Computed values

1. half-Heusler TiPtGe, (110) facet, t_film = 4.2 Å: PET-OMAD-S (machine-learned potential) surface energy σ 1.93 J/m²
2. Na₃Cl₂Br (No. 139), (110) facet, t_film = 8.6 Å: r2SCAN+D3(BJ) (remark: doubtful: it includes the strain energy of another functional's geometry) surface energy σ 0.27 J/m²